Calculated properties

crystal	case	functional	remark	shift in adsorption energy vs. the clean surface (positive if weaker) [eV]
NH3 adsorbed on the Mo(110) surface precovered with 1.1 × 10^14 C6H6/cm²	periodic surface cell of 1.75 square nanometres	rev-vdW-DF2	this method missed its lab check on clean surfaces; the clean surface's cell may differ in width	0.09
Ru(acac)3 adsorbed on Ru(0001) precovered with 13.2 Al per nm²	1.59 nm² cell, acac: acetylacetonate	optB88-vdW//rev-vdW-DF2	the same calculation in rev-vdW-DF2 missed its lab check on clean surfaces; the search may have missed a lower arrangement of the layer; it binds differently on the clean surface	2.26
atomic O adsorbed on Ir(111) precovered with 1.2 (MeCp) per nm²	periodic surface cell of 1.61 square nanometres	optB88-vdW//rev-vdW-DF2	the same calculation in rev-vdW-DF2 missed its lab check on clean surfaces; the clean surface's cell may differ in width	-0.01
O_ad on Cp/Rh(211) with a Cp surface density of 1.7 nm⁻²	periodic surface cell of 1.78 square nanometres	optB88-vdW//rev-vdW-DF2	the same calculation in rev-vdW-DF2 missed its lab check on clean surfaces; the search may have missed a lower arrangement of the layer; the clean surface's cell may differ in width	-0.09
CpH adsorbed on Al/Ni-terminated NiAl(110) precovered with 6.4 Al(CH3) per nm²	periodic surface cell of 0.94 square nanometres	optB88-vdW//rev-vdW-DF2	the same calculation in rev-vdW-DF2 missed its lab check on clean surfaces; it binds differently on the clean surface	0.16
SiHCl2 on Si-terminated CoSi2(111) with 6.3 preadsorbed CH2CHCH2 per nm²	periodic surface cell of 1.12 square nanometres	RPBE//rev-vdW-DF2	the same calculation in rev-vdW-DF2 missed its lab check on clean surfaces; the surface itself rearranges; an adsorbed state may be short-lived; the search may have missed a lower arrangement of the layer; it binds differently on the clean surface	2.01